Computed values

With r²SCAN, we obtain for the Ca-Ga compound CaGa3 (space group No. 221) a volume of 19.8 Å³ per atom.
With GGA-PBEsol, we obtain for the Mg-Pt-Cu compound Mg4PtCu (space group No. 97) a resistivity times mean free path, ρλ (along c) of 16.97 10⁻¹⁶ Ω m² and a Poisson's ratio (Hill average) of 0.319.
With r²SCAN+D3(BJ)-ATM, we obtain for Cs2GeF2Cl4 (space group I4/mmm) a calculated smallest direct gap of 3.630 eV.
With GFN1-xTB (tight binding), we obtain for ordered Si0.5Ge0.5 (space group No. 156) (+4.5% (0001) biaxial strain, out-of-plane dimension fixed) a lowest optical phonon at the zone centre (negative if imaginary) of 49.30 cm⁻¹.
Calculations on Cd3HgSe2STe (space group No. 8) with Stillinger-Weber (force field) yield a volume of 28.4 Å³ per atom.
Calculations on BiSAt (space group No. 11) (ε_[100] = +1.5%, uniaxial) with r²SCAN+D3(BJ) yield a lattice constant a of 7.194 Å, a lattice constant b of 4.198 Å, a lattice constant c of 7.341 Å, a density of 6.800 g/cm³, a mean distance to the nearest neighbour of 2.878 Å and a shortest distance from At to its first shell of neighbours of 3.307 Å.
With GGA-PBEsol, we obtain for CSi3 (space group No. 59) a density of states within about 0.2 eV of the Fermi level of 0.126 states/eV per atom.
With r²SCAN, we obtain for Ga5AlP6 (gallium aluminum phosphide) (space group No. 156) a lattice constant a of 3.858 Å, a lattice constant c of 18.90 Å, a density of 3.826 g/cm³ and a mean distance to the nearest neighbour of 2.361 Å.
Calculations on BePbSb2 (beryllium lead antimonide) (space group No. 122) with r²SCAN yield a calculated band gap of 0.00 eV.
Calculations on the Sc-Pt-Pd compound Sc2PtPd (space group No. 123) with HSE12s yield a bulk modulus of 130 GPa.
Calculations on Sr2AgO2Cl (space group R-3m) with EV93 yield a calculated smallest direct gap of 3.537 eV.
With r²SCAN, we obtain for AgH3NI (space group No. 11) a volume of 16.4 Å³ per atom.